Computed values

zinc-blende SiC (3C, F-43m) containing 4.5×10²⁰ N atoms/cm³ in place of 0.926% of the Si atoms, periodic doping, neutral charge state, lattice vectors held at pristine r2SCAN values, 3m symmetry at the dopant, SOC off; LAK on r2SCAN geometries (remark: not checked against measurements); N contribution to the conduction band minimum: 1.1 %; E$_{c}$(minority spin) − E$_{c}$(majority spin): -0.024 eV
Si$_{3}$Ge (space group P-4m2) in which N replaces 2.08% of the Si atoms (7.5×10²⁰ cm⁻³), ordered alloy, periodic array of neutral dopants, site beside 4 Si, at the undoped r2SCAN lattice, site symmetry m, no spin-orbit coupling; LAK on r2SCAN geometries (remark: not checked against measurements); N contribution to the conduction band minimum: 0.0 %; E$_{c}$(minority spin) − E$_{c}$(majority spin): 0.009 eV
hexagonal SiC (4H, P6₃mc) containing 7.6×10²⁰ N atoms/cm³ in place of 1.56% of the Si atoms, periodic neutral impurity centers of C$_{1h}$ symmetry, pseudo-cubic site with a first shell of 4 C, pristine r2SCAN lattice vectors, non-SOC calculation; TASK on r2SCAN geometries (remark: not checked against measurements; another form is close in energy, and other methods may prefer it); N contribution to the conduction band minimum: 1.9 %; E$_{c}$(minority spin) − E$_{c}$(majority spin): 0.020 eV